Crystal	System	Functional	Remark	Result
reaction Al(C2H5)2(EtCp)* → Al(C2H5)(EtCp)* + C2H5* on Al/Co-terminated CoAl(110)	-	rev-vdW-DF2	this method puts whole depositions too far uphill; the program warned about an electronic state	reaction energy (each species adsorbed separately) -0.40 eV
clean (100)-oriented TiN surface	reaction [C4H9S]* + WF6 → F* + [C4H9S]WF5 at a full inhibitor layer of butanethiol (bound by BuSH → C4H9S* + ½ H2; 5.6 per nm²), less one molecule per cell,, 1.78 nm² cell	optB88-vdW//r2SCAN+rVV10	not checked against measurements; other bonds change too; the reference layer relaxed to a lower form	reaction energy (from the separated reactants to the separated products) 0.52 eV
c-[C(CHCH)CCHCHCHCH]* + O* → c-[C(CCH)CCHCHCHCH]* + OH* on Ru(10$\bar{1}$5)	-	RPBE//rev-vdW-DF2	not checked against measurements	reaction energy (each species adsorbed separately) -0.07 eV
*MoOCl → *MoCl + *O on t-MoSi$_{2}$(112) (tetragonal phase, Si-terminated)	-	r2SCAN+rVV10//rev-vdW-DF2	this method puts whole depositions too far uphill	reaction energy (each species adsorbed separately) 0.00 eV
*CH$_{3}$N(CH)CH$_{2}$CH$_{2}$N(CH$_{3}$)CH$_{3}$ → *CH$_{3}$N(C)CH$_{2}$CH$_{2}$N(CH$_{3}$)CH$_{3}$ + *H on the Al/Ni-terminated NiAl(110) facet	-	optB88-vdW//rev-vdW-DF2	not checked against measurements	reaction energy (each species adsorbed separately) 0.05 eV
amorphous HfO$_{2}$ (6.7 F nm⁻²)	etch step *HfF4 + HCl(g) → *HfF4-Cl + H (on 1 O) (HCl splitting its H-Cl bond), at a site where one Hf atom starts bonded to O at 1.96, O at 2.03, O at 2.03, F at 2.16, F at 2.18, F at 2.25, F at 2.43 Å, 1.19 nm² cell	rev-vdW-DF2//r2SCAN+rVV10	not checked against measurements; one patch of a glass that a learned potential made; one site of one small amorphous model; other bonds change too; the product isn't quite the equation's; the surface is metastable, as it has a lower form	reaction energy (from the separated reactants to the product) -0.97 eV
reaction SiClI2* → SiClI* + I* on Si-terminated ZrSi2(021) (axes c < a < b)	-	r2SCAN+rVV10//rev-vdW-DF2	not checked against measurements	reaction energy (each species adsorbed separately) -1.05 eV
OSG (SiCOH) with one methyl group per three Si atoms (modeled as Si$_{30}$C$_{10}$O$_{55}$H$_{30}$)	reaction Si-O + H2O → Si-OH + H-O of one molecule with one Si-O bond, at one 1.63 Å bond picked for a low product, with the attacked Si bonded to 3 O and 1 C, and the leaving O to 2 Si at an angle of 151° to the bond	PBE0-D3(BJ) on r2SCAN+rVV10 geometries	the same calculation in r2SCAN+rVV10 missed its lab check on reaction energies; the glass is a bond-switching model	reaction energy (from the free gas and the empty glass, negative if favourable) -0.72 eV
the reaction SiCl3N(CH3)2* → SiCl2N(CH3)2* + Cl* on Si-terminated MnP-type RhSi(011) (axes b < a < c)	-	RPBE//rev-vdW-DF2	not checked against measurements	reaction energy (each species adsorbed separately) -1.46 eV
reaction Ir(EtCp)(cod)* → Ir(EtCp)* + cod* on Si-terminated IrSi(011) (axes b < a < c)	cod: 1,5-cyclooctadiene	optB88-vdW//rev-vdW-DF2	this method puts whole depositions too far uphill	reaction energy (each species adsorbed separately) -1.71 eV
the reaction Mo(Cp)* + H* → Mo* + CpH* on Mo(110)	-	rev-vdW-DF2	this method puts whole depositions too far uphill	reaction energy (each species adsorbed separately) 0.64 eV
c-[CCHCH$_{2}$CHCHCHCHCH]* + O* → c-[CCCH$_{2}$CHCHCHCHCH]* + OH* on Cu(111)	-	rev-vdW-DF2	not checked against measurements	reaction energy (each species adsorbed separately) -0.29 eV
hydroxylated α-cristobalite SiO$_{2}$(101) with 4.9 single silanols per nm²	reaction O-SiMe3* + AlCl3 → O-AlCl2* + SiMe3Cl (inhibitor's displacement; following O-H* + SiMe3(NMe2) → O-SiMe3* + HNMe2; the grafted Si is bonded to one O of the surface), 1.63 nm² cell	ωB97M-V//r2SCAN+rVV10	not checked against measurements; other bonds change too	reaction energy (from the separated reactants to the separated products) -0.81 eV; reaction energy (from the separated reactants to the adsorbed products, before desorption) -1.43 eV; desorption energy of the gaseous product 0.62 eV
dissociation of adsorbed RhI into adsorbed Rh and adsorbed I on Al/Rh-terminated RhAl(110)	-	optB88-vdW//rev-vdW-DF2	this method puts whole depositions too far uphill	reaction energy (each species adsorbed separately) 0.10 eV
reaction Rh(EtCp)* + H* → Rh* + EtCpH* on Rh(111)	EtCpH: 1-ethylcyclopentadiene	r2SCAN+rVV10//rev-vdW-DF2	this method puts whole depositions too far uphill; the slab's lower magnetic state isn't used	reaction energy (each species adsorbed separately) 0.81 eV
OH-terminated amorphous Al$_{2}$O$_{3}$ (7.2 OH nm⁻²)	reaction Mo(CO)6 → Mo(CO)5* + CO at a full inhibitor layer of acetic acid (bound by AcOH + OH* → C2H3O2* + H2O; 5.4 per nm²), 1.11 nm² cell	rev-vdW-DF2//r2SCAN+rVV10	not checked against measurements; a surface atom is drawn up, over an unknown barrier; one patch of a glass that a learned potential made; the reference layer relaxed to a lower form; the slab has a lower form	reaction energy (from the separated reactants to the adsorbed products) 1.34 eV; reaction energy (from the separated reactants to the separated products) 1.50 eV
a-Si$_{2}$N$_{2}$O surface with 1.7 NH$_{2}$ nm⁻², 3.4 OH nm⁻² and 3.4 NH nm⁻²	reaction O-H* + MoOCl4 → O-MoCl4(OH)*, 1.18 nm² cell	HSE06-D3(BJ)//r2SCAN+rVV10	not checked against measurements; its edge-sharing tetrahedra may be unusually reactive; one patch of a glass that a learned potential made; the product is barely a minimum; the slab has a lower form	reaction energy (from the separated reactants to the adsorbed products) -0.36 eV
the reaction C2H2* → CHC* + H* on Co(0001)	-	RPBE//rev-vdW-DF2	not checked against measurements	reaction energy (each species adsorbed separately) 0.34 eV
vitreous Ta$_{2}$O$_{5}$	reaction Ta-O + NH3 → Ta-NH2 + H-O of one molecule with one Ta-O bond, lowest found in a search over such bonds	r2SCAN+rVV10	this method missed its lab check on reaction energies; a learned potential made the glass; the search is unsure in glasses with a metal; the attacked bond doesn't fully break	reaction energy (from the free gas and the empty glass, negative if favourable) -0.66 eV
methyl-terminated OSG (SiCOH) with Me/Si ≈ 0.67 (Si$_{27}$C$_{18}$O$_{45}$H$_{54}$ cell)	reaction Si-CH3 + HCl → Si-Cl + CH4 of one molecule with one Si-CH3 bond, at one 1.83 Å bond picked for a low transition state, with the attacked Si bonded to 3 O and 1 C, and the leaving C to 3 H and 1 Si at angles of 111°, 111° and 111° to the bond	r2SCAN+rVV10	this method missed its lab check on reaction energies; the glass is a bond-switching model	reaction energy (from the free gas and the empty glass, with the by-product removed to the gas, negative if favourable) -0.97 eV
Ir(cyclo-CCH$_{2}$CH$_{2}$CHCHCH$_{2}$CH$_{2}$CH)* → Ir* + cyclo-CCH$_{2}$CH$_{2}$CHCHCH$_{2}$CH$_{2}$CH* on Ir(111)	-	optB88-vdW//rev-vdW-DF2	this method puts whole depositions too far uphill	reaction energy (each species adsorbed separately) 1.15 eV
the reaction cyclo[CH(SiCl3)CHCHCHCH]* → cyclo[CH(SiCl2)CHCHCHCH]* + Cl* on Si-terminated NiSi2(111)	-	optB88-vdW//rev-vdW-DF2	not checked against measurements	reaction energy (each species adsorbed separately) -0.71 eV
cyclo[C(CH$_{2}$)CCHCHCH]* → cyclo[C(CH)CCHCHCH]* + H* on Pt(111)	-	r2SCAN+rVV10//rev-vdW-DF2	not checked against measurements	reaction energy (each species adsorbed separately) 0.28 eV
Si(110), with one H on each top Si atom	reaction Si-H* + BuSH → Si-SBu* + H2 (BuSH = butanethiol), 1.25 nm² cell	optB88-vdW//r2SCAN+rVV10	not checked against measurements	reaction energy (from the separated reactants to the adsorbed products) -0.90 eV; reaction energy (from the separated reactants to the separated products) -0.84 eV; desorption energy of the gaseous product 0.07 eV